Calculations on Er3Cu3Sb4 (I-43d, cubic) (temperature: 300, doping: 20) with r2SCAN with spin-orbit coupling yield a conductivity mass with 10²⁰ electrons per cm³ at 300 K of 0.35 mₑ, a peak power factor with electrons at 300 K for 10 fs of 3.9 μW/(cm K²), a peak power factor with electrons at 300 K for 10 fs along the best axis of 3.9 μW/(cm K²), a conductivity mass with 10²⁰ holes per cm³ at 300 K of 0.88 mₑ, a peak power factor with holes at 300 K for 10 fs of 9.3 μW/(cm K²) and a peak power factor with holes at 300 K for 10 fs along the best axis of 9.3 μW/(cm K²).

Calculations on CsCuZrSe3 (Cmcm, orthorhombic) (temperature: 300, doping: 20) with r2SCAN yield a conductivity mass with 10²⁰ electrons per cm³ at 300 K of 0.74 mₑ, a complexity factor with 10²⁰ electrons per cm³ at 300 K of 6.7, a peak power factor with electrons at 300 K for 10 fs of 23.2 μW/(cm K²), a peak power factor with electrons at 300 K for 10 fs along the best axis of 69.7 μW/(cm K²), a ratio of the best axis's peak power factor with electrons at 300 K to the worst axis's at that doping of 375.0 and a conductivity mass with 10²⁰ holes per cm³ at 300 K of 0.55 mₑ.

Calculations on SrCd2Sb2 (P-3m1) (temperature: 300, doping: 20) with r2SCAN with spin-orbit coupling yield a conductivity mass with 10²⁰ electrons per cm³ at 300 K of 0.19 mₑ, a peak power factor with electrons at 300 K for 10 fs of 6.0 μW/(cm K²), a peak power factor with electrons at 300 K for 10 fs along the best axis of 8.9 μW/(cm K²), a conductivity mass with 10²⁰ holes per cm³ at 300 K of 0.39 mₑ, a peak power factor with holes at 300 K for 10 fs of 4.5 μW/(cm K²) and a peak power factor with holes at 300 K for 10 fs along the best axis of 5.3 μW/(cm K²).

Calculations on LaMgGa (P-62m) (temperature: 300, doping: 20) with r2SCAN with spin-orbit coupling yield a conductivity mass with 10²⁰ electrons per cm³ at 300 K of 0.40 mₑ and a conductivity mass with 10²⁰ holes per cm³ at 300 K of 0.51 mₑ.